Calculations on monoclinic OsGaO$_4$ (space group P2$_1$/c) with DFT (r2SCAN) yield a shortest distance from Os to its first shell of neighbours of 1.919 Å and a longest distance from Os to its first shell of neighbours of 1.985 Å.